the reaction Co(tmeda)Cl2* → Co(tmeda)Cl* + Cl* on Co/Si-terminated CoSi(100) precovered with 2.6 N(CH3)2 per nm², 1.56 nm² cell, tmeda: tetramethylethylenediamine by optB88-vdW//rev-vdW-DF2 (remark: the same calculation in rev-vdW-DF2 missed its lab check on clean surfaces' barriers; an adsorbed state may be short-lived; no saddle was found on the path) → barrier along the proposed path, relative to the adsorbed reactant 0.15 eV